PdPtF8 (C2, #5), uniaxial [100] strain of +1%, laterally clamped by DFT-PBE (remark: doubtful: the k-points may have missed a band edge, or a crossing of bands) → electron effective mass 3.47 m_e
InAl3P4 (P-43m, #215), (001) biaxial strain, ε = +0.5% by DFT-PBE → electron effective mass 0.46 m_e
W2SeTe3 (P-3m1, #164) by DFT-r2SCAN → electron effective mass 0.53 m_e
GeBr4 (P-43m, #215), (001) biaxial strain, ε = +4.5% by rev-vdW-DF2 (remark: doubtful) → electron effective mass 0.58 m_e
TeSiO4 (Cmmm, #65) by r²SCAN+rVV10 → electron effective mass 0.95 m_e
Mo3WS6Te2 (Imm2, #44), (010) biaxial strain, ε = -1.5% by r²SCAN+rVV10 (remark: doubtful) → electron effective mass 0.62 m_e
Be3Cd3SSe5 (P3m1, #156) by DFT-PBE → electron effective mass 0.15 m_e
ZrSiC2 (P6_3mc, #186) by DFT-PBEsol → electron effective mass 0.45 m_e
Li4AsH (I4_1/a, #88), -2.25% uniaxial strain parallel to [001] by DFT-PBEsol → electron effective mass 0.31 m_e
rhombohedral AlF3, pressurized to 8 GPa by mBJ → electron effective mass 0.62 m_e
LiNbO3-type TiMgO3 by PBE+U → electron effective mass 1.76 m_e
Ge3Si3N8 (P-6), +1.5% biaxial strain in the (0001) plane by optB88-vdW → electron effective mass 0.35 m_e
YLuSi2O7 (C2) by DFT (LDA) → electron effective mass 0.49 m_e
beta-GaLiO2, (010) biaxial strain, ε = -0.5% by DFT-PBE → electron effective mass 0.40 m_e
NaKO (F-43m) by DFT-PBEsol → electron effective mass 0.36 m_e
Mg4PTe2Br (Pmm2, #25) by DFT-PBEsol → electron effective mass 0.19 m_e